Task: estimate the PBEsol on r²SCAN geometries result for one impact of a neutral 15 eV Ar atom on amorphous Si3N4 bearing fluorine and NH in a rearranged geometry (incident along the surface normal, aim point 0.1 Å from the topmost Si, trajectory 0.69 Å from F (0.6 Å above the top) and 0.10 Å from Si (0.8 Å below the top), T = 0 K, at peak force on the projectile) (remark: not checked against measurements; one trajectory, not a mean; a learned potential made the glass).
Answer: PE vs. resting slab + distant projectile 4.74 eV

Task: estimate the PBEsol on r²SCAN geometries result for one impact of a neutral 25 eV Ar atom on H/Si(111) at 1 ML on top Si sites with 7.8 H atoms per nm² swapped for F (incident at 0° to the surface normal, trajectory 1.72 Å from F (height 1.6 Å above the top) and 1.72 Å from a top-level Si, 0 K slab, snapshot at peak projectile force) (remark: not checked against measurements; one trajectory, not a mean).
Answer: PE vs. resting slab + distant projectile 13.15 eV

Q: What does PBEsol on r²SCAN geometries give for one impact of a neutral 75 eV Ar atom on bare Ru(0001) slab (impinging along the normal, 0.1 Å off the middle of the widest gap between top atoms, lateral distances 1.46 Å and 1.58 Å to two Ru atoms at the top, 0 K slab, when the force on the projectile peaks) (remark: not checked against measurements; one trajectory, not a mean)?
A: The PE vs. resting slab + distant projectile is 43.66 eV.

Task: estimate the r²SCAN+rVV10 on r²SCAN geometries result for one impact of a neutral 25 eV Ne atom on non-crystalline SiO2 having 1.4 free OH groups per nm² of surface (incident along the normal, aimed at a point 0.1 Å from the highest Si atom, on a line that passes 1.28 Å from O at the top and 1.96 Å from H 0.1 Å above the top, slab at 0 K, at the moment of the greatest force on the projectile) (remark: not checked against measurements; one trajectory, not a mean; a learned potential made the glass).
Answer: PE vs. resting slab + distant projectile 13.01 eV